Computed values

Crystal & Symmetry & System & Functional & Result \\
\hline
orthorhombic Ni$_3$Ag$_3$Sn$_2$ & Pmm2 & - & LDA & density of states N(E) averaged over approximately E$_F$ ± 0.2 eV 0.580 states/eV per atom \\
orthorhombic TiNbGa$_2$ & Pmmm & under biaxial strain of -1.5% in the (001) plane & revPBE & density of states N(E) averaged over approximately E$_F$ ± 0.2 eV 0.464 states/eV per atom; mean magnitude of the group velocity on the Fermi surface 4.951 10⁵ m/s \\
rhombohedral AgAsSe$_2$ & R$\bar{3}$m & under 2 GPa pressure & PBEsol & density of states N(E) averaged over approximately E$_F$ ± 0.2 eV 0.168 states/eV per atom; mean magnitude of the group velocity on the Fermi surface 5.327 10⁵ m/s \\
FePdCo2 & I4/mmm & -1.2% biaxial strain in the (001) plane & PBEsol & density of states N(E) averaged over approximately E$_F$ ± 0.2 eV 0.940 states/eV per atom; mean magnitude of the group velocity on the Fermi surface 3.257 10⁵ m/s; spin polarization P close to the Fermi level -69.56 %; highest spin moment of any atom 2.762 μB; strain energy E$_s$ 3.162 meV atom⁻¹; mean in-plane stress (negative in compression) -3.737 GPa \\
HfTiN & Cmmm & - & rVV10 & density of states N(E) averaged over approximately E$_F$ ± 0.2 eV 0.451 states/eV per atom \\
hexagonal TiNbN$_2$ & P$\bar{6}$m2 & - & PBEsol & density of states N(E) averaged over approximately E$_F$ ± 0.2 eV 0.455 states/eV per atom; mean magnitude of the group velocity on the Fermi surface 3.750 10⁵ m/s \\
MnNbSe4 & P-6m2 & - & PBE & density of states N(E) averaged over approximately E$_F$ ± 0.2 eV 0.693 states/eV per atom; spin polarization P close to the Fermi level -24.70 %; highest spin moment of any atom 3.197 μB \\
TaRuNi2 & P4/mmm & - & RPBE & density of states N(E) averaged over approximately E$_F$ ± 0.2 eV 0.899 states/eV per atom; mean magnitude of the group velocity on the Fermi surface 2.359 10⁵ m/s \\